Relaxed structures from a DFT study of interstitial Ni at the Ga core of the Lomer edge dislocation in GaP (F-43m)

They can include metastable forms and reference structures, such as a clean host or a free molecule. Learned potentials proposed many of the starting structures, and made any amorphous part.

The defect in the dipole's cell (Ga280NiP280), relaxed in r2SCAN:
561
Lattice="19.1433 -19.3605 -1.9294 19.1434 19.3605 1.9258 0 0 15.4207" pbc="T T T"
Ga 11.461 -1.148 -0.051
Ga 19.152 -17.303 0.001
P 17.352 -15.866 -0.001
P 21.163 -15.918 0.003
Ga 19.644 -11.769 0.001
Ga 23.477 -11.803 0.009
Ga 15.9 -11.665 -0.003
Ga 12.141 -11.501 -0.004
P 25.476 -10.454 0.014
P 21.581 -10.386 0.003
P 14.071 -10.254 -0.005
P 17.811 -10.331 -0.002
P 10.204 -10.246 -0.005
Ga 8.296 -6.399 -0.006
Ga 12.118 -6.404 -0.008
Ga 15.871 -6.304 -0.006
Ga 19.599 -6.227 -0.003
Ga 23.454 -6.216 0.002
Ga 27.38 -6.139 0.004
Ga 31.32 -6.14 0.002
P 10.209 -5.145 -0.009
P 6.466 -5.002 -0.005
P 13.955 -5.014 -0.01
P 17.667 -4.847 -0.006
P 21.476 -4.833 -0.001
P 25.36 -4.779 0.001
P 33.341 -4.779 0
P 29.35 -4.667 0.001
Ga 8.987 -1.083 -0.048
Ga 15.15 -0.857 -0.014
Ga 5.28 -0.79 0.014
Ga 1.443 -0.717 0.004
Ga 18.965 -0.722 -0.004
Ga 22.843 -0.676 -0.002
Ga 35.855 -0.674 -0.001
Ga 26.787 -0.58 -0.001
Ga 31.912 -0.58 -0.001
P 18.774 -18.649 1.929
Ga 21.383 -14.552 1.931
Ga 17.573 -14.506 1.927
P 23.393 -13.202 1.934
P 19.532 -13.137 1.928
P 15.828 -12.99 1.925
Ga 10.204 -8.954 1.922
Ga 14.062 -8.96 1.922
Ga 17.818 -8.992 1.925
Ga 21.594 -9 1.931
Ga 25.478 -9.03 1.94
P 8.273 -7.69 1.922
P 12.138 -7.694 1.919
P 15.942 -7.619 1.921
P 19.689 -7.592 1.926
P 23.528 -7.616 1.933
P 27.417 -7.576 1.933
Ga 10.202 -3.848 1.905
Ga 6.593 -3.677 1.91
Ga 13.823 -3.689 1.905
Ga 17.483 -3.498 1.926
Ga 21.295 -3.458 1.926
Ga 25.229 -3.381 1.929
Ga 33.471 -3.381 1.928
Ga 29.351 -3.234 1.929
P 8.467 -2.37 1.885
P 11.948 -2.379 1.897
P 4.9 -2.126 1.938
P 15.52 -2.145 1.932
P 19.295 -2.071 1.925
P 23.153 -2.038 1.927
P 35.546 -2.038 1.927
P 27.156 -1.933 1.927
P 31.544 -1.933 1.927
Ga 7.82 1.832 1.94
Ga 12.565 1.858 1.924
Ga 3.86 2.012 1.933
Ga 16.538 2.009 1.919
Ga 20.397 2.057 1.923
Ga 24.178 2.118 1.925
Ga 34.517 2.118 1.925
Ga 27.698 2.576 1.924
Ga 30.996 2.575 1.924
P 5.959 3.334 1.939
P 14.438 3.338 1.929
P 18.381 3.438 1.922
P 22.198 3.494 1.924
P 25.757 3.774 1.924
P 32.937 3.774 1.924
P 29.348 4.122 1.923
Ga 12.137 7.388 1.926
Ga 16.068 7.554 1.926
Ga 19.907 7.594 1.925
Ga 23.652 7.698 1.924
Ga 27.411 7.86 1.923
P 10.201 8.866 1.936
P 14.058 8.887 1.928
P 17.967 8.972 1.927
P 21.741 9.032 1.925
P 25.482 9.109 1.923
Ga 16.103 13.144 1.929
Ga 19.963 13.141 1.927
Ga 23.691 13.068 1.923
P 18.082 14.529 1.928
P 21.896 14.524 1.928
P 10.182 2.97 1.95
Ga 8.245 7.419 1.95
P 14.071 -10.254 3.85
P 10.204 -10.245 3.85
Ga 8.297 -6.393 3.845
Ga 12.111 -6.397 3.842
Ga 15.861 -6.297 3.842
P 10.205 -5.131 3.835
P 6.468 -4.995 3.839
P 13.944 -5.004 3.834
Ga 8.989 -1.17 3.846
Ga 11.41 -1.162 3.848
Ga 15.095 -0.783 3.842
Ga 18.954 -0.717 3.849
P 12.992 0.528 3.844
P 16.903 0.667 3.848
Ga 18.167 4.808 3.85
P 31.279 6.577 3.85
Ga 25.492 10.404 3.85
P 23.615 11.749 3.849
Ga 19.159 -17.302 3.856
P 17.357 -15.867 3.854
P 21.172 -15.92 3.858
Ga 19.648 -11.77 3.855
Ga 23.486 -11.81 3.861
Ga 15.901 -11.665 3.852
Ga 12.141 -11.501 3.851
P 25.489 -10.467 3.865
P 21.589 -10.392 3.856
P 17.814 -10.333 3.852
Ga 19.597 -6.227 3.854
Ga 23.452 -6.215 3.86
Ga 27.381 -6.14 3.861
Ga 31.32 -6.141 3.859
P 17.664 -4.848 3.852
P 21.473 -4.832 3.855
P 25.359 -4.779 3.857
P 33.34 -4.78 3.856
P 29.35 -4.667 3.858
Ga 5.308 -0.787 3.863
Ga 1.455 -0.716 3.859
Ga 22.837 -0.673 3.853
Ga 35.86 -0.673 3.854
Ga 26.785 -0.579 3.854
Ga 31.914 -0.579 3.854
P 7.405 0.519 3.868
P 3.502 0.666 3.862
P 20.777 0.712 3.851
P 24.66 0.785 3.853
P 34.036 0.784 3.853
P 28.228 1.294 3.852
P 30.468 1.293 3.852
Ga 10.193 4.436 3.881
Ga 6.136 4.714 3.867
Ga 14.268 4.72 3.857
Ga 21.979 4.856 3.851
Ga 25.659 5.097 3.851
Ga 33.036 5.096 3.851
Ga 29.348 5.37 3.851
P 8.236 5.963 3.873
P 12.161 5.955 3.864
P 16.158 6.16 3.854
P 20.019 6.224 3.851
P 23.723 6.372 3.851
P 27.417 6.577 3.85
Ga 10.206 10.31 3.863
Ga 14.07 10.321 3.857
Ga 17.961 10.362 3.854
Ga 21.739 10.374 3.851
P 16.022 11.739 3.856
P 12.137 11.784 3.86
P 19.867 11.773 3.854
Ga 18.262 15.904 3.857
Ga 22.082 15.877 3.859
P 20.259 17.293 3.857
P 18.777 -18.649 5.783
Ga 21.387 -14.553 5.785
Ga 17.575 -14.506 5.782
P 23.398 -13.206 5.788
P 19.534 -13.138 5.782
P 15.83 -12.99 5.779
Ga 10.204 -8.951 5.775
Ga 14.06 -8.957 5.774
Ga 17.816 -8.99 5.776
Ga 21.598 -9.004 5.782
Ga 25.486 -9.041 5.793
P 8.274 -7.684 5.774
P 12.135 -7.689 5.771
P 15.939 -7.616 5.77
P 19.692 -7.597 5.777
P 23.533 -7.623 5.786
P 27.419 -7.579 5.79
Ga 10.206 -3.866 5.773
Ga 6.577 -3.703 5.779
Ga 13.835 -3.706 5.769
Ga 17.472 -3.484 5.772
Ga 21.292 -3.457 5.781
Ga 25.229 -3.38 5.783
Ga 33.473 -3.38 5.783
Ga 29.351 -3.234 5.784
P 8.45 -2.414 5.774
P 11.963 -2.415 5.767
P 4.909 -2.126 5.788
P 15.502 -2.129 5.763
P 19.292 -2.067 5.777
P 23.151 -2.037 5.781
P 35.549 -2.037 5.782
P 27.155 -1.932 5.782
P 31.545 -1.933 5.782
Ga 7.846 1.832 5.796
Ga 12.557 1.836 5.774
Ga 3.873 2.012 5.789
Ga 16.537 2.014 5.776
Ga 20.396 2.059 5.778
Ga 24.178 2.119 5.78
Ga 34.52 2.119 5.78
Ga 27.699 2.576 5.779
Ga 30.998 2.575 5.779
P 10.202 2.974 5.809
P 5.976 3.329 5.793
P 14.431 3.33 5.778
P 18.382 3.441 5.778
P 22.197 3.494 5.779
P 25.758 3.774 5.779
P 32.939 3.773 5.779
P 29.349 4.122 5.779
Ga 8.264 7.4 5.802
Ga 12.144 7.4 5.793
Ga 16.071 7.555 5.782
Ga 19.908 7.594 5.779
Ga 23.653 7.699 5.778
Ga 27.411 7.861 5.777
P 10.205 8.866 5.794
P 14.064 8.891 5.787
P 17.968 8.973 5.781
P 21.742 9.033 5.779
P 25.483 9.11 5.778
Ga 16.102 13.142 5.785
Ga 19.963 13.14 5.782
Ga 23.695 13.071 5.773
P 18.081 14.528 5.784
P 21.895 14.523 5.784
Ga 19.157 -17.303 7.711
P 17.355 -15.867 7.709
P 21.169 -15.92 7.712
Ga 19.646 -11.768 7.708
Ga 23.483 -11.808 7.714
Ga 15.9 -11.664 7.705
Ga 12.141 -11.499 7.705
P 25.493 -10.475 7.722
P 21.587 -10.39 7.709
P 14.071 -10.251 7.702
P 17.812 -10.331 7.704
P 10.205 -10.243 7.703
Ga 8.296 -6.398 7.706
Ga 12.115 -6.402 7.701
Ga 15.869 -6.305 7.7
Ga 19.601 -6.23 7.701
Ga 23.455 -6.217 7.711
Ga 27.381 -6.14 7.714
Ga 31.321 -6.14 7.714
P 10.207 -5.141 7.705
P 6.462 -5.006 7.711
P 13.954 -5.017 7.696
P 17.67 -4.853 7.691
P 21.476 -4.834 7.706
P 25.361 -4.78 7.71
P 33.341 -4.78 7.711
P 29.351 -4.667 7.712
Ga 8.997 -1.177 7.705
Ga 11.42 -1.182 7.702
Ga 5.313 -0.789 7.716
Ga 15.107 -0.794 7.689
Ga 1.458 -0.716 7.713
Ga 18.959 -0.718 7.705
Ga 22.84 -0.674 7.708
Ga 35.862 -0.673 7.709
Ga 26.786 -0.579 7.709
Ga 31.915 -0.579 7.709
P 7.413 0.514 7.718
P 13.005 0.509 7.685
P 3.506 0.666 7.715
P 16.91 0.663 7.7
P 20.781 0.711 7.705
P 24.663 0.784 7.707
P 34.038 0.784 7.708
P 28.229 1.294 7.707
P 30.469 1.294 7.707
Ga 10.208 4.429 7.745
Ga 6.142 4.708 7.723
Ga 14.274 4.713 7.705
Ga 18.171 4.81 7.705
Ga 21.981 4.857 7.706
Ga 25.661 5.097 7.706
Ga 33.037 5.096 7.706
Ga 29.349 5.37 7.706
P 8.245 5.951 7.732
P 12.168 5.951 7.722
P 16.16 6.159 7.707
P 20.023 6.226 7.706
P 23.725 6.373 7.706
P 27.418 6.578 7.705
P 31.28 6.577 7.704
Ga 10.207 10.305 7.724
Ga 14.069 10.318 7.718
Ga 17.963 10.364 7.708
Ga 21.742 10.376 7.705
Ga 25.494 10.407 7.703
P 16.023 11.737 7.714
P 12.138 11.781 7.718
P 19.869 11.773 7.709
P 23.618 11.753 7.703
Ga 18.264 15.904 7.711
Ga 22.086 15.88 7.712
P 20.263 17.294 7.712
P 18.769 -18.65 9.638
Ga 21.375 -14.552 9.639
Ga 17.57 -14.505 9.636
P 23.384 -13.199 9.639
P 19.527 -13.135 9.635
P 15.827 -12.988 9.633
Ga 10.204 -8.954 9.632
Ga 14.063 -8.96 9.631
Ga 17.819 -8.994 9.632
Ga 21.596 -9.003 9.636
Ga 25.482 -9.037 9.643
P 8.273 -7.689 9.634
P 12.138 -7.694 9.629
P 15.944 -7.62 9.629
P 19.691 -7.595 9.632
P 23.531 -7.62 9.639
P 27.418 -7.578 9.642
Ga 10.21 -3.861 9.635
Ga 6.584 -3.694 9.64
Ga 13.839 -3.709 9.624
Ga 17.496 -3.506 9.616
Ga 21.301 -3.46 9.633
Ga 25.232 -3.381 9.637
Ga 33.473 -3.38 9.638
Ga 29.352 -3.233 9.639
P 8.459 -2.401 9.643
P 11.97 -2.412 9.635
P 15.537 -2.162 9.592
P 4.908 -2.126 9.642
P 19.305 -2.074 9.628
P 23.158 -2.039 9.634
P 35.548 -2.037 9.636
P 27.158 -1.933 9.636
P 31.546 -1.933 9.637
Ga 12.598 1.82 9.61
Ga 3.869 2.01 9.645
Ga 16.555 2.007 9.629
Ga 20.405 2.057 9.633
Ga 24.183 2.118 9.635
Ga 34.52 2.119 9.635
Ga 27.701 2.576 9.634
Ga 30.999 2.575 9.634
P 5.973 3.326 9.648
P 14.451 3.329 9.628
P 18.392 3.441 9.631
P 22.203 3.495 9.634
P 25.76 3.775 9.634
P 32.939 3.774 9.634
P 29.35 4.123 9.634
Ga 16.076 7.56 9.632
Ga 19.912 7.596 9.633
Ga 23.655 7.7 9.632
Ga 27.412 7.862 9.632
P 14.06 8.882 9.647
P 17.972 8.977 9.634
P 21.745 9.036 9.633
P 25.484 9.113 9.631
Ga 16.104 13.143 9.64
Ga 19.963 13.14 9.637
Ga 23.69 13.064 9.636
P 18.082 14.529 9.639
P 21.896 14.523 9.638
Ga 7.836 1.817 9.655
P 10.214 2.938 9.665
Ga 8.267 7.382 9.668
Ga 12.14 7.377 9.664
P 10.206 8.855 9.655
P 13.956 -5.021 11.55
Ga 15.177 -0.838 11.507
P 13.125 0.447 11.474
P 16.948 0.654 11.55
Ga 14.293 4.727 11.543
Ga 19.135 -17.303 11.566
P 17.34 -15.865 11.564
P 21.131 -15.914 11.568
Ga 19.645 -11.77 11.565
Ga 23.479 -11.808 11.569
Ga 15.9 -11.665 11.562
Ga 12.141 -11.5 11.561
P 25.483 -10.466 11.571
P 21.584 -10.389 11.565
P 14.071 -10.253 11.56
P 17.812 -10.331 11.562
P 10.205 -10.245 11.56
Ga 8.296 -6.399 11.562
Ga 12.117 -6.405 11.557
Ga 15.873 -6.307 11.556
Ga 19.602 -6.23 11.56
Ga 23.455 -6.216 11.566
Ga 27.381 -6.139 11.568
Ga 31.32 -6.14 11.568
P 10.208 -5.144 11.56
P 6.466 -5.001 11.569
P 17.671 -4.851 11.552
P 21.477 -4.834 11.563
P 25.361 -4.779 11.566
P 33.341 -4.779 11.566
P 29.351 -4.667 11.567
Ga 9.007 -1.138 11.566
Ga 11.439 -1.149 11.566
Ga 5.306 -0.785 11.567
Ga 1.451 -0.716 11.567
Ga 18.983 -0.725 11.557
Ga 22.851 -0.676 11.562
Ga 35.859 -0.674 11.564
Ga 26.79 -0.58 11.564
Ga 31.914 -0.579 11.564
P 7.385 0.521 11.588
P 3.492 0.663 11.57
P 20.8 0.708 11.559
P 24.671 0.784 11.562
P 34.034 0.784 11.562
P 28.231 1.294 11.562
P 30.47 1.294 11.562
Ga 10.184 4.334 11.644
Ga 6.12 4.711 11.577
Ga 18.181 4.809 11.559
Ga 21.987 4.856 11.561
Ga 25.663 5.098 11.561
Ga 33.035 5.097 11.561
Ga 29.349 5.371 11.561
P 8.243 5.925 11.599
P 12.156 5.912 11.595
P 16.174 6.169 11.556
P 20.029 6.228 11.56
P 23.728 6.374 11.56
P 27.419 6.579 11.56
P 31.279 6.579 11.559
Ga 10.206 10.306 11.577
Ga 14.071 10.32 11.571
Ga 17.962 10.362 11.565
Ga 21.74 10.374 11.563
Ga 25.492 10.404 11.561
P 16.023 11.738 11.568
P 23.615 11.749 11.564
P 12.138 11.782 11.571
P 19.868 11.772 11.565
Ga 18.265 15.904 11.566
Ga 22.086 15.88 11.565
P 20.262 17.293 11.566
Ga 12.961 1.739 13.4
P 18.763 -18.65 13.495
Ga 21.37 -14.552 13.496
Ga 17.567 -14.506 13.492
P 23.374 -13.194 13.502
P 19.523 -13.134 13.494
P 15.825 -12.989 13.49
Ga 10.205 -8.954 13.488
Ga 14.064 -8.96 13.487
Ga 17.819 -8.993 13.49
Ga 21.595 -9.002 13.494
Ga 25.48 -9.034 13.499
P 8.273 -7.692 13.489
P 12.139 -7.694 13.486
P 15.943 -7.619 13.487
P 19.69 -7.593 13.49
P 23.53 -7.619 13.495
P 27.417 -7.576 13.497
Ga 10.212 -3.864 13.487
Ga 6.587 -3.683 13.495
Ga 13.848 -3.718 13.477
Ga 17.491 -3.501 13.481
Ga 21.299 -3.46 13.491
Ga 25.232 -3.381 13.493
Ga 33.472 -3.38 13.493
Ga 29.352 -3.233 13.494
P 8.471 -2.393 13.485
P 11.976 -2.419 13.474
P 15.528 -2.154 13.46
P 4.905 -2.122 13.498
P 19.303 -2.073 13.488
P 23.157 -2.039 13.491
P 35.547 -2.037 13.492
P 27.158 -1.933 13.492
P 31.545 -1.933 13.492
Ga 7.717 1.877 13.517
Ga 3.817 2.015 13.499
Ga 16.625 2.003 13.48
Ga 20.43 2.055 13.488
Ga 24.192 2.118 13.49
Ga 34.511 2.118 13.49
Ga 27.703 2.576 13.489
Ga 30.996 2.575 13.49
P 5.87 3.348 13.504
P 14.589 3.375 13.471
P 18.437 3.446 13.488
P 22.219 3.497 13.489
P 25.765 3.776 13.489
P 32.934 3.775 13.489
P 29.35 4.124 13.489
Ga 8.254 7.398 13.508
Ga 12.141 7.384 13.504
Ga 16.069 7.554 13.492
Ga 19.908 7.593 13.49
Ga 23.653 7.698 13.489
Ga 27.412 7.861 13.488
P 10.202 8.859 13.502
P 14.06 8.886 13.497
P 17.968 8.972 13.492
P 21.742 9.032 13.49
P 25.483 9.11 13.488
Ga 16.104 13.144 13.495
Ga 19.964 13.141 13.492
Ga 23.693 13.068 13.492
P 18.082 14.529 13.494
P 21.896 14.524 13.493
P 9.956 2.883 13.635
Ni 11.079 1.252 14.559
P 7.337 0.531 15.431
P 13.113 0.537 15.448
P 3.477 0.666 15.428
P 16.914 0.654 15.414
P 20.787 0.708 15.418
P 24.666 0.783 15.419
P 34.032 0.784 15.419
P 28.229 1.294 15.417
P 30.468 1.293 15.418
Ga 6.107 4.719 15.434
Ga 14.266 4.712 15.424
Ga 18.173 4.809 15.417
Ga 21.982 4.856 15.417
Ga 25.66 5.097 15.417
Ga 33.034 5.096 15.417
Ga 29.347 5.37 15.416
P 12.14 5.928 15.421
P 16.157 6.158 15.42
P 20.023 6.226 15.419
P 23.725 6.373 15.417
P 27.417 6.578 15.416
P 31.278 6.578 15.415
Ga 10.204 10.308 15.427
Ga 14.07 10.321 15.423
Ga 17.961 10.362 15.42
Ga 21.739 10.374 15.418
Ga 25.491 10.403 15.416
P 16.023 11.739 15.422
P 23.614 11.748 15.418
P 12.137 11.783 15.425
P 19.867 11.772 15.42
Ga 18.264 15.905 15.421
Ga 22.086 15.881 15.421
P 20.261 17.293 15.421
Ga 10.117 4.436 15.453
P 8.199 5.984 15.452
